Computed values

amorphous InGaZnO4 with a low mass density of 5.53 g cm⁻³, O atom (bonded to 1 In, 1 Ga and 1 Zn; 3.00 Å from the defect) at interstitial H (charge +1; as a hydroxyl; nearest metals Zn at 2.6 Å, In at 2.7 Å, In at 2.8 Å, Ga at 3.2 Å and Ga at 3.2 Å) by LAK on r²SCAN geometries (remark: such values missed their lab check; a learned potential made the glass; includes a lasting rearrangement of the glass) -> C_Q(¹⁷O) 4.84 MHz
a-Al2O3 with a surface OH coverage of 7.2 per nm², reaction SiMe3(NEt2) → SiMe3* + NEt2* (SiMe3(NEt2) = (diethylamino)trimethylsilane), cell footprint 1.11 nm², gas pressure set to 10 Pa by transition-state theory on ωB97M-V//r²SCAN+rVV10 (remark: r2SCAN+rVV10 missed its lab check on sticking probabilities; one patch of a glass that a learned potential made; the slab has a lower form; with estimated vibrations) -> log10 of the rate constant from the adsorbed state in s⁻¹ at 250 °C -3.7
monoclinic P21/c phase of Hf0.5Zr0.5O2 with 12.5% substitutional Nb on the cation sublattice, compensated by vacancies on 3.12% of the same sublattice, unstressed, disorder represented by a single Zr14Hf13Nb4O64 quasirandom cell by r²SCAN+rVV10 (remark: not checked against measurements) -> energy referenced to the polar Pca21 structure -48.7 meV per formula unit
gas-phase reaction NbF4(NMe2) → NbF4 + NMe2 by CCSD(T)//PBE0-D3(BJ) (remark: not checked against measurements) -> bond dissociation enthalpy (BDE) at 298 K 308.9 kJ/mol
pristine Co(0001), bis(ethylcyclopentadienyl)ruthenium adsorbed on a full inhibitor layer of butanal (bound by butanal → C4H7O* + ½ H2; 6.1 per nm²), slab cell with a surface area of 1.47 nm² by r²SCAN+rVV10 -> closest-contact distance r_min from adsorbate H to inhibitor H 2.27 angstrom, precursor Ru height above the top non-hydrogen atom of the undisturbed layer 3.7 angstrom, net Bader charge on the adsorbed molecule 0.00 e
Pca2₁ ZrO2 with Si on 6.25% and Ce on 6.25% of the cation sites, unstressed, disorder represented by a single Zr28Si2Ce2O64 quasirandom cell by DFT (LDA) -> mean static relative permittivity at constant strain 26.6, κ along the long axis a (static, fixed strain) 22.4, strain-clamped static dielectric constant εbb 27.7, clamped static relative permittivity along the polar axis c 29.8
3C-SiC (F-43m, #216), beryllium at the silicon position (BeSi), defect charge of -2 by DFT (PBEsol) -> interatomic separation r(Be-C) for the 4 C atoms closest to Be 1.89 angstrom, Be–C bond-stretching force constant (4 nearest C neighbours) 3.0 eV/Å²
complex of F with a Si dangling bond (three Si neighbors) in the vicinity of the Si(001)/Al2O3 interface, depth 0.9 Å in the Si, upper (001) face against Al2O3, interface 1 by DFT (r2SCAN) (remark: one site in one model; the site was built around H, so may be tight; a lower structure may be missing; the passivant also bonds to other atoms; not checked against measurements) -> energy released on binding a free F atom, with the defect in charge state 0 both before and after 5.41 eV, binding energy relative to an isolated F atom with the Fermi level at the Si valence band maximum (positive = bound) 5.41 eV, energy required to remove F as a free atom with EF at the center of the Si bandgap 5.41 eV, binding energy relative to an isolated F atom with the Fermi level at the Si conduction band minimum (positive = bound) 5.03 eV
elementary step cyclo[C(CH2CH3)(SiCl)CHCHCHCH]* ⟶ cyclo[C(CH2CH3)(Si)CHCHCHCH]* + Cl* on the Ni-terminated (100) facet of δ-Ni2Si in the cell setting b < a < c by rev-vdW-DF2 (remark: this method missed its lab check) -> energy barrier for the surface reaction from the adsorbed initial state 0.39 eV
tetragonal (P42/nmc) HfO2 with Zn on 9.38% of the cation sites and compensating vacancies on 4.69% of the O sites, stress-free, one quasi-random Hf29Zn3O61 cell by hybrid DFT (HSE06) (remark: not checked against measurements; the tetragonal cell is distorted, and is tetragonal only on average) -> smallest of the three pseudocubic lattice parameters 5.079 angstrom, pseudocubic lattice parameter bpc, with apc ≤ bpc ≤ cpc 5.087 angstrom, pseudocubic long-axis length 5.112 angstrom
S vacancy in freestanding monolayer GaS by dielectric-dependent range-separated hybrid r²SCAN (remark: such values missed their lab check) -> double acceptor level (-1/-2) above Ev 3.88 eV, double acceptor level (-1/-2) below Ec 0.41 eV, Fermi-level position of the -1/-2 charge-state transition, with the vacuum level as zero -3.45 eV
interstitial O in amorphous In-Zn oxide (In:Zn = 1:1), mean over sites, Fermi level at the conduction band minimum, against ½O2 by DFT (r2SCAN) (remark: a learned potential made the glass; not checked against measurements, and a related check on crystals missed) -> E_f (q = 0) 0.67 eV, E_f (q = -2) -0.20 eV
α-cristobalite SiO2(101) slab with single (Q3) silanols at a coverage of 4.9 nm⁻², surface O atom (bonded to H and Si, and to Hf of the adsorbate; level with the adsorbate-free surface's top heavy atom) beside intact adsorbed Hf(OiPr)4, 0.61 nm⁻² coverage by r²SCAN+rVV10 (remark: at best metastable, as a reacted form is lower) -> interatomic distance between bonded O and H atoms 0.97 angstrom, interatomic distance between bonded O and Si atoms 1.65 angstrom, O–Hf(ads) bond length 2.38 angstrom
the reaction SiH4* → SiH3* + H* on Mo(110) precovered with 4.5 N(CH3)2 per nm², 1.12 nm² cell by harmonic transition-state theory on optB88-vdW//rev-vdW-DF2 (remark: the same calculation in rev-vdW-DF2 missed its lab check on clean surfaces' barriers; the layer rearranges into a higher form than its reference, and a lower one may exist) -> base-10 logarithm of the per-site reverse rate constant in s⁻¹ at 300 °C and unit coverages 1.5, base-10 logarithm of the reaction probability per incident gas molecule at 300 °C, if not blocked by the layer 0.0
clean tungsten (110) surface, ordered monolayer of the phosphonic acid C12H11O3P (R-PO(OH)2 → RPO3H* + ½ H2, R = biphenyl-4-yl), packing density 4.72 molecules/nm², 2 per supercell by optB88-vdW on rev-vdW-DF2 geometries (remark: not checked against measurements) -> per-molecule reaction energy ΔEr (from the uncoated surface and gaseous reactant, ΔEr < 0 favorable) -3.95 eV
bare Cu(111) surface, C atom (in C2H5S; bonded to 3 H and C) of the adsorbed product of the step EtSH → SEt* + H* (EtSH dissociates at a bond to H), 1.14 nm⁻² coverage by RPBE ΔSCF on r²SCAN+rVV10 geometries (remark: not checked against measurements; the product may have lower forms) -> core-level C 1s binding-energy shift (relative to C bonded to 3 H and C in gaseous EtSH, after adding the adsorbate-free surface's work function) -1.61 eV
hexagonal TaSi2 (P6_222, #180), zinc diffusion via vacancies, substituting for Si, as a complex with a vacant Si site by optB86b-vdW on r²SCAN geometries (remark: not checked against measurements) -> vacancy–solute binding energy, positive for attraction -0.07 eV
bare Ru(0001) surface, intact adsorbed N2H4, 0.99 nm⁻² coverage by r²SCAN on r²SCAN+rVV10 geometries -> work function after adsorption 3.66 eV
SF6 adsorbed on hydroxylated monoclinic HfO2(-111), with 2.3 terminal OH and 2.3 bridging OH per nm², coverage 0.76 per nm², intact by r²SCAN+rVV10 -> surface deformation energy 0.01 eV, adsorbate deformation energy 0.02 eV, interaction energy of adsorbate and substrate frozen in their adsorbed geometries -0.48 eV, ΔEc,nl on adsorption (nonlocal dispersion term) -0.29 eV
e + RhH(PF3) → H + Rh(PF3)+ + 2e (dissociative ionization, gas phase) by ωB97M-V//ωB97X-D3(BJ) (remark: not checked against measurements; unsure, as CCSD(T) disagrees) -> 0 K thermochemical threshold energy 10.39 eV
reaction Rh(acac)(cod)(g) + 3/2 CH3CH(CH3)OH(g) → Rh(s) + 3/2 CH3C(CH3)O(g) + CH2CO(g) + 5 C2H4(g) + CO(g), acac: acetylacetonate, cod: 1,5-cyclooctadiene by ωB97M(2) with measured sublimation enthalpies (remark: the same calculation in ωB97M-V missed its lab check) -> 298 K reaction enthalpy 5.12 eV
tetragonal CuAl2 (I4/mcm, #140), freestanding nanowire (growth direction [001], diameter 0.96 nm), 24 atoms per unit cell, composition Al16Cu8, T = 300 K, transport along the wire axis by DFT (r2SCAN) (remark: not checked against measurements; partly reconstructed from the ideal cut; very sensitive to the Fermi level) -> conductance in the ballistic limit 5.35 G₀, Sharvin conductance per unit cross section GSh/A 0.577 ×10¹⁵ S/m², ballistic conductance per area normalized to the bulk value 0.517, conductivity normalised by its bulk value at the same constant τ 0.318
wurtzite AlN, diffusion of interstitial zinc, path: the lowest for long-range travel within one plane, charge 0 by DFT (r2SCAN) (remark: not checked against measurements) -> migration barrier 0.38 eV
gas-phase reaction Cu2(Me-amd)2 → 2 Cu(Me-amd), Me-amd: N,N'-dimethylacetamidinate by optB88-vdW//PBE0-D3(BJ) (remark: not checked against measurements) -> ΔH_diss at 298 K 426.6 kJ/mol